Q: What does r2SCAN meta-GGA give for orthorhombic SrTiO₃ (Imma, #74)?
A: The mean Bader charge (Sr) is 1.63 e, the mean Bader charge (Ti) is 2.34 e and the mean Bader charge (O) is -1.32 e.